Relaxed structures from a DFT study of Mo at the coincidence interface of Cu(111) with bcc Ta(110)

They can include metastable forms and reference structures, such as a clean host or a free molecule. Learned potentials proposed many of the starting structures, and made any amorphous part.

A periodic cell (Cu97MoTa40), relaxed in r2SCAN with the first 24 atoms held:
138
Lattice="7.5846 4.379 0 -2.5282 8.7579 0 0.9129 1.7468 23.9855" pbc="T T T"
Ta 0.338 3.872 20.048
Ta 3.619 4.77 20.002
Ta 6.896 5.652 20.015
Ta 4.634 7.392 20.05
Ta -0.975 8.268 20.037
Ta 0.043 10.903 19.997
Ta 3.338 11.817 20.033
Ta 1.357 6.507 20.109
Ta 2.33 9.189 20.098
Ta 5.619 10.016 20.083
Cu 1.108 2.26 22.237
Cu 2.27 4.449 22.222
Cu 5.094 4.63 22.236
Cu 1.385 11.192 22.22
Cu 3.554 6.615 22.31
Cu 6.22 6.824 22.319
Cu 0.084 9.008 22.298
Cu 5.026 13.202 22.303
Cu 4.904 8.844 22.408
Cu 3.815 10.988 22.425
Cu 6.289 11.154 22.401
Cu 7.389 9.021 22.455
Cu 1.112 6.769 22.619
Cu 2.482 8.844 22.604
Cu 2.824 2.083 0.334
Cu 0.266 2.036 0.41
Cu 4.08 4.241 0.401
Cu 6.605 4.231 0.391
Cu -0.954 8.664 0.373
Cu 2.823 10.807 0.414
Cu 1.537 4.202 0.497
Cu 5.326 6.413 0.505
Cu 1.549 8.642 0.505
Cu 4.092 8.593 0.511
Cu 5.368 10.834 0.452
Cu -1.013 4.232 0.593
Cu 2.82 6.373 0.552
Cu 0.264 6.453 0.6
Cu 1.586 1.332 2.459
Cu 2.845 3.505 2.493
Cu 5.374 3.509 2.478
Cu 6.634 5.69 2.502
Cu 1.566 10.089 2.502
Cu 4.085 10.072 2.52
Cu 5.372 12.277 2.485
Cu 0.295 3.488 2.554
Cu -0.995 5.693 2.599
Cu 1.545 5.673 2.584
Cu 4.093 5.675 2.557
Cu 0.284 7.901 2.566
Cu 2.807 7.869 2.561
Cu 5.327 7.863 2.595
Cu 0.335 0.588 4.543
Cu 1.592 2.771 4.558
Cu 4.12 2.775 4.551
Cu 0.284 4.947 4.632
Cu 2.831 4.954 4.6
Cu 5.384 4.959 4.566
Cu -0.968 7.144 4.63
Cu 1.551 7.129 4.632
Cu 4.072 7.133 4.637
Cu 6.622 7.143 4.6
Cu 0.316 9.341 4.582
Cu 2.829 9.321 4.591
Cu 5.337 9.325 4.641
Cu 4.116 11.522 4.558
Cu 0.334 2.046 6.602
Cu 2.863 2.032 6.613
Cu 1.571 4.223 6.644
Cu 4.122 4.233 6.605
Cu 6.67 4.219 6.586
Cu 2.863 10.763 6.608
Cu 0.302 6.391 6.718
Cu 2.822 6.395 6.716
Cu 5.366 6.417 6.651
Cu -0.941 8.597 6.658
Cu 1.578 8.567 6.669
Cu 4.088 8.579 6.72
Cu 6.616 8.595 6.699
Cu 5.364 10.771 6.706
Cu 2.857 3.517 8.626
Cu 6.677 5.676 8.609
Cu 1.598 10.009 8.647
Cu 2.884 12.216 8.572
Cu 0.33 3.486 8.714
Cu 4.137 5.699 8.721
Cu -0.947 10.08 8.666
Cu 5.363 12.226 8.727
Cu 1.601 5.635 8.822
Cu -0.927 5.673 8.812
Cu 2.85 7.831 8.839
Cu 0.317 7.85 8.763
Cu 5.398 7.874 8.794
Cu 4.103 10.016 8.801
Cu 1.599 11.531 10.525
Cu 5.494 4.854 10.578
Cu 0.25 9.446 10.72
Cu 1.693 2.84 10.772
Cu 6.743 6.991 10.766
Cu 5.385 13.677 10.765
Cu 0.298 4.79 10.911
Cu 3.089 4.979 10.909
Cu -1.039 7.215 10.86
Cu 2.723 9.306 10.923
Cu 5.438 9.394 10.932
Cu 4.004 11.444 10.868
Cu 4.294 7.206 10.968
Mo 1.507 7.038 11.097
Ta 1.719 11.383 13.044
Ta 0.909 1.763 13.087
Ta 1.909 4.374 13.145
Ta 5.254 5.255 13.08
Ta 6.237 7.888 13.146
Ta 0.707 8.729 13.147
Ta 5.003 12.268 13.141
Ta -0.314 6.123 13.199
Ta 2.958 6.98 13.236
Ta 3.99 9.639 13.175
Ta 0.307 3.908 15.445
Ta 3.602 4.77 15.419
Ta 6.876 5.678 15.4
Ta -0.959 8.3 15.449
Ta 0.065 10.912 15.364
Ta 3.346 11.809 15.404
Ta 1.314 6.54 15.517
Ta 4.595 7.421 15.456
Ta 2.343 9.187 15.475
Ta 5.622 10.053 15.462
Ta 0.952 1.714 17.708
Ta 1.962 4.346 17.742
Ta 5.239 5.219 17.724
Ta 1.7 11.35 17.713
Ta 4.993 12.23 17.749
Ta -0.318 6.084 17.803
Ta 2.965 6.978 17.787
Ta 6.251 7.839 17.761
Ta 0.698 8.719 17.777
Ta 3.978 9.609 17.786

A periodic cell (Cu97MoTa40), relaxed in r2SCAN with the first 24 atoms held:
138
Lattice="7.5846 4.379 0 -2.5282 8.7579 0 0.9129 1.7468 23.9855" pbc="T T T"
Ta 0.338 3.872 20.048
Ta 3.619 4.77 20.002
Ta 6.896 5.652 20.015
Ta 4.634 7.392 20.05
Ta -0.975 8.268 20.037
Ta 0.043 10.903 19.997
Ta 3.338 11.817 20.033
Ta 1.357 6.507 20.109
Ta 2.33 9.189 20.098
Ta 5.619 10.016 20.083
Cu 1.108 2.26 22.237
Cu 2.27 4.449 22.222
Cu 5.094 4.63 22.236
Cu 1.385 11.192 22.22
Cu 3.554 6.615 22.31
Cu 6.22 6.824 22.319
Cu 0.084 9.008 22.298
Cu 5.026 13.202 22.303
Cu 4.904 8.844 22.408
Cu 3.815 10.988 22.425
Cu 6.289 11.154 22.401
Cu 7.389 9.021 22.455
Cu 1.112 6.769 22.619
Cu 2.482 8.844 22.604
Cu 2.807 2.092 0.336
Cu 0.25 2.047 0.412
Cu 6.588 4.24 0.392
Cu 4.063 4.252 0.4
Cu -0.973 8.675 0.374
Cu 2.804 10.817 0.415
Cu 1.523 4.212 0.499
Cu 5.311 6.424 0.505
Cu 4.075 8.604 0.513
Cu 1.532 8.653 0.502
Cu 5.35 10.844 0.454
Cu -1.031 4.246 0.589
Cu 2.805 6.387 0.554
Cu 0.245 6.465 0.597
Cu 1.553 1.349 2.468
Cu 0.266 3.509 2.549
Cu 2.815 3.522 2.494
Cu 5.339 3.527 2.481
Cu 6.605 5.707 2.506
Cu 1.532 10.106 2.505
Cu 4.051 10.091 2.521
Cu 5.336 12.295 2.49
Cu -1.03 5.713 2.598
Cu 1.514 5.696 2.582
Cu 4.064 5.696 2.554
Cu 0.25 7.923 2.563
Cu 2.775 7.892 2.562
Cu 5.3 7.885 2.591
Cu 0.287 0.609 4.557
Cu 1.544 2.8 4.56
Cu 4.072 2.796 4.558
Cu 0.237 4.98 4.622
Cu 2.79 4.98 4.589
Cu 5.337 4.986 4.565
Cu -1.019 7.175 4.629
Cu 1.501 7.165 4.63
Cu 4.029 7.166 4.625
Cu 6.583 7.172 4.596
Cu 2.779 9.35 4.601
Cu 0.265 9.368 4.595
Cu 5.284 9.354 4.642
Cu 4.062 11.547 4.566
Cu 0.278 2.076 6.606
Cu 2.796 2.069 6.628
Cu 6.603 4.245 6.6
Cu 1.509 4.269 6.627
Cu 4.062 4.259 6.601
Cu 5.312 6.456 6.631
Cu 2.792 10.793 6.629
Cu 0.234 6.439 6.713
Cu 2.759 6.436 6.679
Cu -1.004 8.628 6.684
Cu 1.513 8.611 6.692
Cu 4.021 8.614 6.729
Cu 6.554 8.64 6.682
Cu 5.295 10.81 6.706
Cu 2.765 3.575 8.625
Cu 6.598 5.71 8.602
Cu 2.798 12.24 8.598
Cu 1.496 1.357 8.694
Cu 0.257 3.541 8.676
Cu 4.055 5.739 8.657
Cu 1.506 10.062 8.699
Cu -1.01 5.732 8.801
Cu 1.505 5.71 8.782
Cu 0.257 7.904 8.801
Cu 2.78 7.853 8.848
Cu 5.328 7.923 8.771
Cu 4.025 10.057 8.82
Cu 5.286 12.265 8.756
Cu 5.333 4.935 10.54
Cu 3.973 2.881 10.581
Cu 6.683 7.061 10.707
Cu 1.569 2.883 10.754
Cu 2.915 5.104 10.829
Cu 0.089 9.482 10.794
Cu 5.225 13.709 10.81
Cu 0.259 4.878 10.865
Cu 4.262 7.214 10.931
Cu -1.045 7.269 10.881
Cu 5.397 9.457 10.943
Cu 3.917 11.54 10.904
Cu 1.408 7.04 10.973
Mo 2.633 9.302 11.098
Ta 0.962 1.719 13.109
Ta 1.913 4.327 13.116
Ta 5.323 5.25 13.051
Ta 6.279 7.863 13.123
Ta 1.754 11.341 13.08
Ta -0.297 6.084 13.171
Ta 2.98 6.935 13.183
Ta 0.774 8.688 13.181
Ta 4 9.58 13.229
Ta 5.053 12.24 13.154
Ta 0.32 3.899 15.433
Ta 3.624 4.763 15.369
Ta 6.916 5.657 15.398
Ta -0.912 8.275 15.435
Ta 0.08 10.906 15.403
Ta 3.362 11.795 15.431
Ta 1.343 6.507 15.481
Ta 4.633 7.376 15.462
Ta 2.35 9.145 15.513
Ta 5.62 10.028 15.464
Ta 0.962 1.708 17.719
Ta 1.97 4.338 17.723
Ta 5.252 5.213 17.712
Ta 1.707 11.343 17.729
Ta 5.006 12.22 17.749
Ta -0.307 6.073 17.799
Ta 2.976 6.969 17.79
Ta 6.261 7.833 17.759
Ta 0.704 8.707 17.778
Ta 3.985 9.597 17.794

A periodic cell (Cu97MoTa40), relaxed in r2SCAN with the first 24 atoms held:
138
Lattice="7.5846 4.379 0 -2.5282 8.7579 0 0.9129 1.7468 23.9855" pbc="T T T"
Ta 0.338 3.872 20.048
Ta 3.619 4.77 20.002
Ta 6.896 5.652 20.015
Ta 4.634 7.392 20.05
Ta -0.975 8.268 20.037
Ta 0.043 10.903 19.997
Ta 3.338 11.817 20.033
Ta 1.357 6.507 20.109
Ta 2.33 9.189 20.098
Ta 5.619 10.016 20.083
Cu 1.108 2.26 22.237
Cu 2.27 4.449 22.222
Cu 5.094 4.63 22.236
Cu 1.385 11.192 22.22
Cu 3.554 6.615 22.31
Cu 6.22 6.824 22.319
Cu 0.084 9.008 22.298
Cu 5.026 13.202 22.303
Cu 4.904 8.844 22.408
Cu 3.815 10.988 22.425
Cu 6.289 11.154 22.401
Cu 7.389 9.021 22.455
Cu 1.112 6.769 22.619
Cu 2.482 8.844 22.604
Cu 2.826 2.094 0.335
Cu 0.265 2.05 0.41
Cu 6.606 4.244 0.393
Cu 4.08 4.253 0.401
Cu -0.954 8.677 0.372
Cu 2.824 10.819 0.415
Cu 1.539 4.214 0.5
Cu 5.328 6.424 0.507
Cu 4.093 8.607 0.512
Cu 1.55 8.654 0.503
Cu 5.369 10.845 0.451
Cu -1.013 4.246 0.593
Cu 2.822 6.387 0.552
Cu 0.263 6.466 0.601
Cu 1.586 1.355 2.458
Cu 2.848 3.526 2.495
Cu 5.374 3.531 2.48
Cu 6.638 5.711 2.508
Cu 1.569 10.109 2.504
Cu 4.087 10.095 2.522
Cu 5.372 12.298 2.486
Cu 0.298 3.511 2.555
Cu -0.996 5.714 2.602
Cu 1.548 5.697 2.583
Cu 4.096 5.697 2.555
Cu 0.285 7.925 2.567
Cu 2.808 7.892 2.562
Cu 5.33 7.887 2.592
Cu 0.338 0.617 4.547
Cu 1.594 2.806 4.561
Cu 4.123 2.803 4.555
Cu 0.288 4.982 4.63
Cu 2.837 4.986 4.596
Cu 5.385 4.992 4.567
Cu -0.969 7.176 4.633
Cu 1.551 7.166 4.632
Cu 4.078 7.166 4.632
Cu 6.626 7.177 4.6
Cu 0.312 9.378 4.584
Cu 2.831 9.352 4.597
Cu 5.336 9.356 4.647
Cu 4.114 11.554 4.564
Cu 0.339 2.086 6.6
Cu 2.86 2.078 6.624
Cu 1.578 4.274 6.641
Cu 4.125 4.269 6.604
Cu 6.67 4.26 6.592
Cu 5.373 6.459 6.648
Cu 2.862 10.798 6.623
Cu 0.301 6.442 6.72
Cu 2.825 6.442 6.695
Cu -0.943 8.635 6.671
Cu 1.571 8.621 6.668
Cu 4.09 8.616 6.732
Cu 6.624 8.641 6.692
Cu 5.358 10.809 6.713
Cu 2.854 3.577 8.64
Cu 6.687 5.732 8.611
Cu 2.889 12.26 8.578
Cu 1.574 1.367 8.677
Cu 0.354 3.548 8.695
Cu 4.127 5.75 8.699
Cu 1.587 10.075 8.671
Cu 5.359 12.261 8.743
Cu -0.927 5.732 8.81
Cu 1.599 5.716 8.803
Cu 0.318 7.913 8.774
Cu 2.828 7.883 8.819
Cu 5.424 7.919 8.79
Cu 4.102 10.037 8.838
Cu 5.475 4.931 10.556
Cu 1.596 11.625 10.556
Cu 0.222 9.499 10.746
Cu 1.696 2.869 10.785
Cu 6.819 7.079 10.76
Cu 5.348 13.697 10.777
Cu 0.373 4.902 10.871
Cu 3.01 5.03 10.886
Cu -0.946 7.299 10.884
Cu 2.623 9.352 10.938
Cu 3.997 11.476 10.877
Cu 1.5 7.097 10.95
Cu 5.514 9.513 10.975
Mo 4.244 7.296 11.068
Ta 0.949 1.698 13.109
Ta 1.906 4.303 13.136
Ta 5.237 5.207 13.062
Ta 0.702 8.688 13.139
Ta 1.661 11.298 13.067
Ta 5.056 12.223 13.14
Ta -0.321 6.091 13.177
Ta 2.969 6.947 13.225
Ta 6.191 7.86 13.163
Ta 3.976 9.598 13.174
Ta 0.29 3.893 15.426
Ta 3.608 4.746 15.414
Ta 6.886 5.64 15.403
Ta -0.939 8.269 15.444
Ta 0.048 10.89 15.395
Ta 3.343 11.779 15.389
Ta 1.342 6.517 15.469
Ta 4.618 7.397 15.497
Ta 2.335 9.165 15.473
Ta 5.617 10.036 15.476
Ta 0.95 1.704 17.718
Ta 1.96 4.338 17.732
Ta 5.243 5.208 17.724
Ta 1.697 11.339 17.718
Ta 4.996 12.217 17.74
Ta -0.312 6.079 17.799
Ta 2.968 6.97 17.782
Ta 6.256 7.834 17.762
Ta 0.698 8.708 17.771
Ta 3.976 9.598 17.8

A periodic cell (Cu97MoTa40), relaxed in r2SCAN with the first 24 atoms held:
138
Lattice="7.5846 4.379 0 -2.5282 8.7579 0 0.9129 1.7468 23.9855" pbc="T T T"
Ta 0.338 3.872 20.048
Ta 3.619 4.77 20.002
Ta 6.896 5.652 20.015
Ta 4.634 7.392 20.05
Ta -0.975 8.268 20.037
Ta 0.043 10.903 19.997
Ta 3.338 11.817 20.033
Ta 1.357 6.507 20.109
Ta 2.33 9.189 20.098
Ta 5.619 10.016 20.083
Cu 1.108 2.26 22.237
Cu 2.27 4.449 22.222
Cu 5.094 4.63 22.236
Cu 1.385 11.192 22.22
Cu 3.554 6.615 22.31
Cu 6.22 6.824 22.319
Cu 0.084 9.008 22.298
Cu 5.026 13.202 22.303
Cu 4.904 8.844 22.408
Cu 3.815 10.988 22.425
Cu 6.289 11.154 22.401
Cu 7.389 9.021 22.455
Cu 1.112 6.769 22.619
Cu 2.482 8.844 22.604
Cu 2.808 2.111 0.335
Cu 0.251 2.067 0.414
Cu 4.065 4.27 0.4
Cu 6.589 4.26 0.393
Cu -0.972 8.694 0.371
Cu 2.805 10.836 0.414
Cu 1.523 4.234 0.501
Cu 5.311 6.442 0.504
Cu 4.077 8.624 0.513
Cu 1.532 8.672 0.501
Cu 5.351 10.864 0.452
Cu -1.029 4.264 0.591
Cu 2.806 6.408 0.557
Cu 0.245 6.484 0.595
Cu 1.554 1.384 2.466
Cu 2.817 3.559 2.494
Cu 5.341 3.56 2.483
Cu 6.606 5.744 2.507
Cu 1.533 10.143 2.506
Cu 4.052 10.127 2.521
Cu 5.337 12.331 2.49
Cu 0.271 3.544 2.555
Cu -1.028 5.749 2.593
Cu 1.516 5.733 2.583
Cu 4.066 5.73 2.556
Cu 2.776 7.93 2.562
Cu 5.301 7.919 2.588
Cu 0.25 7.957 2.563
Cu 0.287 0.661 4.558
Cu 1.552 2.848 4.563
Cu 4.07 2.85 4.56
Cu 0.24 5.032 4.62
Cu 2.792 5.034 4.591
Cu 5.341 5.033 4.567
Cu -1.02 7.224 4.629
Cu 1.503 7.219 4.627
Cu 4.033 7.218 4.621
Cu 6.586 7.224 4.595
Cu 0.266 9.418 4.598
Cu 2.779 9.404 4.603
Cu 5.29 9.404 4.637
Cu 4.065 11.596 4.568
Cu 0.284 2.142 6.604
Cu 2.799 2.129 6.641
Cu 1.516 4.335 6.624
Cu 4.061 4.327 6.608
Cu 6.605 4.301 6.607
Cu 5.317 6.517 6.624
Cu 2.789 10.867 6.631
Cu 0.24 6.509 6.703
Cu 2.764 6.515 6.674
Cu -1.009 8.689 6.686
Cu 1.515 8.685 6.7
Cu 4.026 8.683 6.717
Cu 6.563 8.703 6.68
Cu 5.298 10.868 6.714
Cu 2.762 3.647 8.636
Cu 5.318 3.572 8.612
Cu 6.615 5.783 8.586
Cu 1.498 1.419 8.702
Cu 0.272 3.624 8.674
Cu 4.046 5.832 8.654
Cu 1.513 10.161 8.722
Cu -0.984 5.801 8.803
Cu 1.53 5.806 8.756
Cu 0.257 7.995 8.792
Cu 2.786 7.968 8.849
Cu 5.325 7.995 8.758
Cu 4.014 10.141 8.808
Cu 5.289 12.31 8.786
Cu 5.343 5.073 10.522
Cu 3.957 2.996 10.621
Cu 6.681 7.153 10.681
Cu 1.539 2.926 10.76
Cu 0.36 4.999 10.843
Cu 2.91 5.169 10.833
Cu 0.176 9.597 10.807
Cu 5.234 13.761 10.803
Cu 1.479 7.192 10.926
Cu 4.204 7.286 10.926
Cu -0.957 7.409 10.925
Cu 3.807 11.621 10.922
Cu 2.609 9.387 10.971
Mo 5.372 9.575 11.074
Ta 5.245 5.149 13.045
Ta 1.003 1.655 13.098
Ta 1.961 4.279 13.126
Ta 6.266 7.818 13.124
Ta 1.719 11.277 13.102
Ta 5.046 12.164 13.148
Ta -0.316 6.049 13.196
Ta 2.958 6.892 13.167
Ta 0.721 8.657 13.163
Ta 4.002 9.543 13.232
Ta 0.333 3.864 15.438
Ta 3.614 4.73 15.392
Ta 6.895 5.63 15.368
Ta 0.085 10.866 15.406
Ta 3.364 11.769 15.433
Ta 1.335 6.488 15.464
Ta 4.625 7.351 15.457
Ta -0.935 8.256 15.454
Ta 2.371 9.12 15.468
Ta 5.649 9.999 15.512
Ta 0.958 1.695 17.709
Ta 1.97 4.325 17.732
Ta 5.246 5.199 17.71
Ta 1.709 11.329 17.728
Ta -0.301 6.068 17.801
Ta 2.974 6.957 17.773
Ta 6.262 7.822 17.762
Ta 0.706 8.699 17.777
Ta 3.988 9.586 17.794
Ta 5.002 12.208 17.759

A periodic cell (Cu97MoTa40), relaxed in r2SCAN with the first 24 atoms held:
138
Lattice="7.5846 4.379 0 -2.5282 8.7579 0 0.9129 1.7468 23.9855" pbc="T T T"
Ta 0.338 3.872 20.048
Ta 3.619 4.77 20.002
Ta 6.896 5.652 20.015
Ta 4.634 7.392 20.05
Ta -0.975 8.268 20.037
Ta 0.043 10.903 19.997
Ta 3.338 11.817 20.033
Ta 1.357 6.507 20.109
Ta 2.33 9.189 20.098
Ta 5.619 10.016 20.083
Cu 1.108 2.26 22.237
Cu 2.27 4.449 22.222
Cu 5.094 4.63 22.236
Cu 1.385 11.192 22.22
Cu 3.554 6.615 22.31
Cu 6.22 6.824 22.319
Cu 0.084 9.008 22.298
Cu 5.026 13.202 22.303
Cu 4.904 8.844 22.408
Cu 3.815 10.988 22.425
Cu 6.289 11.154 22.401
Cu 7.389 9.021 22.455
Cu 1.112 6.769 22.619
Cu 2.482 8.844 22.604
Cu 2.838 2.071 0.335
Cu 0.28 2.023 0.41
Cu 4.094 4.228 0.403
Cu 6.618 4.22 0.389
Cu -0.938 8.653 0.374
Cu 2.838 10.797 0.415
Cu 1.55 4.188 0.494
Cu 2.833 6.361 0.549
Cu 5.34 6.4 0.508
Cu 1.567 8.632 0.507
Cu 4.107 8.58 0.509
Cu 5.385 10.821 0.451
Cu -0.999 4.22 0.596
Cu 0.279 6.44 0.602
Cu 1.613 1.31 2.461
Cu 2.87 3.482 2.493
Cu 5.401 3.488 2.481
Cu 6.659 5.667 2.506
Cu 4.115 10.05 2.517
Cu 1.595 10.07 2.502
Cu 5.398 12.257 2.478
Cu 0.321 3.464 2.554
Cu 1.571 5.646 2.584
Cu -0.968 5.668 2.604
Cu 4.116 5.652 2.558
Cu 2.836 7.846 2.562
Cu 5.353 7.839 2.599
Cu 0.316 7.878 2.565
Cu 0.374 0.558 4.542
Cu 1.627 2.742 4.563
Cu 4.159 2.747 4.552
Cu 0.322 4.908 4.636
Cu 2.868 4.917 4.608
Cu 5.416 4.93 4.569
Cu -0.931 7.116 4.619
Cu 1.593 7.091 4.628
Cu 4.111 7.098 4.646
Cu 6.658 7.109 4.606
Cu 0.358 9.31 4.575
Cu 2.87 9.291 4.587
Cu 4.157 11.494 4.552
Cu 5.374 9.29 4.65
Cu 0.382 2.005 6.612
Cu 4.17 4.191 6.62
Cu -0.891 8.559 6.649
Cu 2.915 10.729 6.598
Cu 0.384 10.753 6.606
Cu 4.189 12.944 6.582
Cu 1.62 4.18 6.664
Cu 0.345 6.348 6.694
Cu 2.876 6.345 6.731
Cu 5.418 6.373 6.666
Cu 1.633 8.517 6.651
Cu 4.134 8.529 6.733
Cu 6.668 8.548 6.711
Cu 5.409 10.73 6.698
Cu 6.748 5.63 8.637
Cu 1.669 9.949 8.609
Cu 2.958 12.179 8.576
Cu 0.402 3.433 8.745
Cu 2.919 3.469 8.66
Cu 0.375 7.792 8.723
Cu -0.88 10.035 8.655
Cu 5.421 12.183 8.712
Cu -0.884 5.62 8.793
Cu 1.632 5.601 8.811
Cu 4.223 5.633 8.758
Cu 5.465 7.815 8.807
Cu 4.149 9.95 8.786
Cu 2.908 7.747 8.87
Cu 1.724 11.414 10.507
Cu 5.634 4.763 10.656
Cu 0.362 9.347 10.651
Cu 1.784 2.721 10.825
Cu 6.83 6.948 10.805
Cu -0.954 7.161 10.821
Cu 4.108 11.338 10.834
Cu 5.516 13.63 10.763
Cu 0.376 4.774 10.915
Cu 1.468 7.044 10.931
Cu 2.775 9.162 10.945
Cu 5.509 9.342 10.924
Cu 4.385 7.184 10.991
Mo 3.078 4.966 11.05
Ta 1.678 11.386 13.036
Ta 0.885 1.732 13.108
Ta 5.132 5.301 13.118
Ta 0.645 8.745 13.114
Ta 4.978 12.274 13.131
Ta 1.914 4.375 13.213
Ta -0.334 6.148 13.154
Ta 2.909 7.038 13.183
Ta 6.224 7.922 13.164
Ta 4.017 9.67 13.173
Ta 0.304 3.931 15.447
Ta 6.843 5.689 15.394
Ta -0.982 8.31 15.427
Ta 2.321 9.192 15.436
Ta 0.057 10.92 15.399
Ta 3.324 11.811 15.408
Ta 3.592 4.811 15.466
Ta 1.303 6.577 15.487
Ta 4.588 7.449 15.468
Ta 5.615 10.071 15.466
Ta 0.944 1.72 17.719
Ta 1.954 4.354 17.74
Ta 5.236 5.228 17.724
Ta 1.695 11.353 17.724
Ta 4.985 12.235 17.742
Ta -0.322 6.098 17.794
Ta 2.956 6.991 17.794
Ta 6.248 7.853 17.767
Ta 0.686 8.728 17.762
Ta 3.97 9.616 17.78

A periodic cell (Cu97MoTa40), relaxed in r2SCAN with the first 24 atoms held:
138
Lattice="7.5846 4.379 0 -2.5282 8.7579 0 0.9129 1.7468 23.9855" pbc="T T T"
Ta 0.338 3.872 20.048
Ta 3.619 4.77 20.002
Ta 6.896 5.652 20.015
Ta 4.634 7.392 20.05
Ta -0.975 8.268 20.037
Ta 0.043 10.903 19.997
Ta 3.338 11.817 20.033
Ta 1.357 6.507 20.109
Ta 2.33 9.189 20.098
Ta 5.619 10.016 20.083
Cu 1.108 2.26 22.237
Cu 2.27 4.449 22.222
Cu 5.094 4.63 22.236
Cu 1.385 11.192 22.22
Cu 3.554 6.615 22.31
Cu 6.22 6.824 22.319
Cu 0.084 9.008 22.298
Cu 5.026 13.202 22.303
Cu 4.904 8.844 22.408
Cu 3.815 10.988 22.425
Cu 6.289 11.154 22.401
Cu 7.389 9.021 22.455
Cu 1.112 6.769 22.619
Cu 2.482 8.844 22.604
Cu 2.834 2.095 0.334
Cu 0.274 2.048 0.411
Cu 6.614 4.242 0.391
Cu 4.087 4.253 0.399
Cu -0.944 8.678 0.37
Cu 2.832 10.819 0.414
Cu 5.378 10.844 0.448
Cu 1.546 4.214 0.5
Cu 5.335 6.423 0.506
Cu 4.101 8.605 0.511
Cu 1.559 8.652 0.504
Cu -1.003 4.244 0.593
Cu 2.829 6.388 0.552
Cu 0.271 6.464 0.601
Cu 1.602 1.354 2.459
Cu 2.863 3.525 2.494
Cu 5.388 3.532 2.478
Cu 6.65 5.71 2.505
Cu 1.584 10.111 2.501
Cu 4.103 10.094 2.519
Cu 5.389 12.299 2.478
Cu 0.312 3.509 2.555
Cu -0.981 5.712 2.601
Cu 1.561 5.695 2.584
Cu 4.107 5.697 2.557
Cu 0.301 7.923 2.563
Cu 2.823 7.892 2.563
Cu 5.346 7.885 2.592
Cu 0.361 0.616 4.541
Cu 1.614 2.804 4.561
Cu 4.144 2.804 4.555
Cu 0.308 4.976 4.631
Cu 2.853 4.981 4.6
Cu 5.403 4.991 4.568
Cu -0.944 7.176 4.622
Cu 1.574 7.162 4.63
Cu 4.101 7.166 4.63
Cu 6.646 7.172 4.602
Cu 0.339 9.375 4.582
Cu 2.855 9.354 4.594
Cu 5.361 9.353 4.646
Cu 4.138 11.557 4.551
Cu 0.367 2.08 6.602
Cu 2.89 2.079 6.619
Cu 4.148 4.271 6.612
Cu 6.696 4.262 6.586
Cu 2.893 10.808 6.609
Cu 1.601 4.267 6.652
Cu 0.328 6.432 6.706
Cu 2.859 6.441 6.694
Cu 5.398 6.456 6.656
Cu -0.912 8.633 6.657
Cu 1.611 8.615 6.669
Cu 4.123 8.614 6.726
Cu 6.652 8.63 6.703
Cu 5.388 10.813 6.69
Cu 6.714 5.72 8.615
Cu 2.916 12.268 8.58
Cu 0.385 3.522 8.723
Cu 2.883 3.581 8.652
Cu 4.169 5.749 8.723
Cu 0.354 7.896 8.743
Cu -0.908 10.115 8.664
Cu 1.631 10.076 8.653
Cu 5.398 12.264 8.725
Cu -0.909 5.723 8.793
Cu 1.636 5.727 8.788
Cu 2.895 7.885 8.831
Cu 5.446 7.916 8.808
Cu 4.133 10.059 8.786
Cu 5.523 4.912 10.592
Cu 1.629 11.613 10.554
Cu 0.322 9.448 10.695
Cu 1.759 2.801 10.806
Cu 6.783 7.027 10.777
Cu 4.026 11.481 10.844
Cu 5.425 13.701 10.761
Cu 3.084 5.086 10.914
Cu 1.57 7.18 10.891
Cu -0.932 7.281 10.876
Cu 2.742 9.332 10.924
Cu 5.414 9.458 10.929
Mo 0.389 4.907 11.023
Cu 4.329 7.251 10.981
Ta 0.907 1.755 13.097
Ta 5.197 5.237 13.087
Ta 0.67 8.713 13.12
Ta 1.732 11.308 13.072
Ta 4.982 12.268 13.12
Ta 1.949 4.342 13.191
Ta -0.332 6.086 13.201
Ta 2.914 6.971 13.172
Ta 6.208 7.888 13.168
Ta 3.982 9.605 13.189
Ta 3.599 4.774 15.422
Ta 6.873 5.654 15.395
Ta -0.962 8.279 15.42
Ta 0.053 10.896 15.396
Ta 3.338 11.791 15.409
Ta 0.296 3.902 15.473
Ta 1.333 6.536 15.497
Ta 4.59 7.408 15.457
Ta 2.322 9.164 15.454
Ta 5.602 10.035 15.485
Ta 0.946 1.707 17.721
Ta 1.962 4.34 17.743
Ta 5.239 5.211 17.719
Ta 1.697 11.341 17.726
Ta 4.993 12.22 17.738
Ta -0.316 6.079 17.803
Ta 2.963 6.977 17.783
Ta 6.247 7.833 17.768
Ta 0.69 8.713 17.763
Ta 3.968 9.603 17.793
